LiFeBr3 (space group Ama2) by r²SCAN+U+rVV10 → total magnetic moment per atom 0.00 Bohr magnetons per atom